Calculations on Ba2Rh3IrO12 (R3m) with r²SCAN yield an electronic DOS at the Fermi energy of 0.43 per eV per atom. Calculations on tetragonal Cr2Rh3 (I4/mmm, #139) with r²SCAN yield an absorption cross section per unit volume of a small sphere in water from 400 to 700 nm of 9.6 μm²/μm³ and an absorption cross section per unit volume of a small sphere in water from 700 to 1350 nm of 2.5 μm²/μm³. With r²SCAN, we obtain for BaAu(SeO3)2 (C2/c) a stiffness matrix element C11 of 26.7 GPa, a stiffness matrix element C12 of 22.9 GPa, a stiffness matrix element C13 of 20.0 GPa, a stiffness matrix element C22 of 112 GPa, a stiffness matrix element C23 of 65.1 GPa and a stiffness matrix element C33 of 87.4 GPa. Calculations on tetragonal Ba2Pd4In3Ga (P-4m2, #115) with r²SCAN yield a bulk resistivity times mean free path along the axis where the product is largest of 42.3 ×10⁻¹⁶ Ω m². With r²SCAN, we obtain for tetragonal Mg2MoRh3 (P4/mmm, #123) a mean atomic volume of 14.6 Å³/atom. Calculations on rhombohedral La2FeCo (R3m, #160) with r2SCAN+rVV10 yield a bulk modulus K of 34 GPa. With r²SCAN, we obtain for tetragonal Nb6MoCo (I4/mmm, #139) a 4d orbital population per Nb atom (occupied states) of 4.2, an occupied Nb 4d band centre relative to EF of -2.02 eV, a 4d orbital population per Mo atom (occupied states) of 5.3, an occupied Mo 4d band centre relative to EF of -2.15 eV, a 3d orbital population per Co atom (occupied states) of 7.7 and an occupied Co 3d band centre relative to EF of -2.46 eV. Calculations on orthorhombic YTiFe10 (Pmmm, #47) with r²SCAN yield an electronic DOS at the Fermi energy of 0.55 per eV per atom. With r²SCAN, we obtain for trigonal BaInIO6 (P312, #149) a minimum I–O interatomic distance of 1.89 Å, a minimum In–O interatomic distance of 2.17 Å and a minimum Ba–O interatomic distance of 2.70 Å. With r2SCAN shifted to the HSE06 gap, we obtain for orthorhombic KBe2AsH2 (Cmcm, #63) a refractive index n (λ → ∞) of 2.12, an ion-clamped dielectric constant of 4.51, a refractive index at 589 nm of 2.22, a Δn (long-wavelength limit) of 0.133, a birefringence (λ = 589 nm) of 0.166 and an Abbe number of 16. Calculations on Ti2Fe3Ga (P63/mmc) with r²SCAN yield a mean atomic volume of 13.5 Å³/atom. Calculations on orthorhombic SrZn2In5 (Immm, #71) with r²SCAN yield a bulk resistivity times mean free path along the axis where the product is largest of 24.1 ×10⁻¹⁶ Ω m². Calculations on monoclinic AgSbOS (P21, #4) with r²SCAN yield a 2p orbital population per O atom (occupied states) of 5.0, an oxygen 2p band centre (filled states only, valence band top at zero) of -5.01 eV, a 3p orbital population per S atom (occupied states) of 4.8 and a sulfur 3p band centre (filled states only, valence band top at zero) of -3.44 eV. With r2SCAN+U shifted to the HSE06 gap, we obtain for natalyite (NaVSi2O6) a refractive index at 589 nm nearly normal to the ab plane of 1.70, a nb(589 nm) of 1.76 and a RI at 589 nm (vibration direction 7° from a) of 1.76. Calculations on monoclinic Fe2Pd8Al (C2/m, #12) with r²SCAN yield a net magnetic moment μ of 0.75 μB/atom. With r2SCAN+rVV10, we obtain for monoclinic RbTl3Br6 (P21/c, #14) a mean atomic volume of 34.9 Å³/atom.